Calculated properties

DFT-r2SCAN predicts that the iron cobalt germanide Fe14CoGe (Cmmm) has a logarithmic volume derivative of the magnetic moment of 0.54 and a hydrostatic bulk modulus of 177 GPa.
DFT-r2SCAN predicts that Sc12AgAl3 intermetallic (P4/mmm) has a logarithmic volume derivative of the magnetic moment of 0.62 and a hydrostatic bulk modulus of 65.1 GPa.
DFT-r2SCAN predicts that MnPt2Cu intermetallic (P4/mmm) has a logarithmic volume derivative of the magnetic moment of 0.52 and a hydrostatic bulk modulus of 192 GPa.
DFT-r2SCAN gives GdMg2Ag (Fm-3m) a logarithmic volume derivative of the magnetic moment of 0.18 and a hydrostatic bulk modulus of 49.7 GPa.
DFT-r2SCAN predicts that Ni2Rh3Pt4 intermetallic (C2/m) has a logarithmic volume derivative of the magnetic moment of 3.08 and a hydrostatic bulk modulus of 240 GPa.
DFT-r2SCAN gives Hf4Fe3Cu intermetallic (P4/mmm) a logarithmic volume derivative of the magnetic moment of 3.15 and a hydrostatic bulk modulus of 142 GPa.
DFT-r2SCAN gives the lanthanum nickel iridium silicide La2Ni3IrSi4 (P-4m2) a logarithmic volume derivative of the magnetic moment of 3.62 and a hydrostatic bulk modulus of 136 GPa.
DFT-r2SCAN predicts that NiIrPt6 intermetallic (I4/mmm) has a logarithmic volume derivative of the magnetic moment of 1.48 and a hydrostatic bulk modulus of 270 GPa.
DFT-r2SCAN predicts that Y3CoPd intermetallic (P21/m) has a logarithmic volume derivative of the magnetic moment of 0.51 and a hydrostatic bulk modulus of 54.1 GPa.
DFT-r2SCAN predicts that CaScMg intermetallic (P4/nmm) has a logarithmic volume derivative of the magnetic moment of 0.28 and a hydrostatic bulk modulus of 31.8 GPa.
DFT-r2SCAN predicts that the barium platinum oxide Ba3Pt2O9 (R-3c) has a logarithmic volume derivative of the magnetic moment of 0.00 and a hydrostatic bulk modulus of 84.3 GPa.
DFT-r2SCAN gives the chromium vanadium selenide CrV4Se8 (F-43m) a logarithmic volume derivative of the magnetic moment of 0.40 and a hydrostatic bulk modulus of 61.0 GPa.
DFT-r2SCAN gives Zr2CoNi6 (C2/m) a logarithmic volume derivative of the magnetic moment of 2.32 and a hydrostatic bulk modulus of 187 GPa.
DFT-r2SCAN gives Ti2Fe2Zn (Immm) a logarithmic volume derivative of the magnetic moment of 2.44 and a hydrostatic bulk modulus of 111 GPa.
DFT-r2SCAN gives TaCr3Pt12 intermetallic (P4/mmm) a logarithmic volume derivative of the magnetic moment of 0.70 and a hydrostatic bulk modulus of 245 GPa.
DFT-r2SCAN predicts that MnNi3Ga2 (P-3m1) has a logarithmic volume derivative of the magnetic moment of 0.50 and a hydrostatic bulk modulus of 168 GPa.